DFT results

According to DFT (r2SCAN), Ca1 Pt1 Si1 in P2<sub>1</sub>/c (structure optimized with r2SCAN, axes chosen so that c > a > b) has a v<sub>F</sub> (Fermi-surface average) of 5.39 ×10⁵ m/s.

According to DFT (r2SCAN), HfCoP in Pnma (r2SCAN structure, axes b < a < c) (remark: its Fermi surface is small, so slight doping could change this greatly) has a v<sub>F</sub> (Fermi-surface average) of 2.69 ×10⁵ m/s.

At the r2SCAN + spin-orbit coupling level, P4 Rh6 Sc1 in P-6 (structure optimized with r2SCAN) shows a v<sub>F</sub> (Fermi-surface average) of 2.61 ×10⁵ m/s.

At the DFT (PBEsol) level, YTe2 in P4/nmm (r2SCAN structure) (remark: without dispersion, so weakly bound layers or chains may lie too far apart) shows a v<sub>F</sub> (Fermi-surface average) of 12.5 ×10⁵ m/s.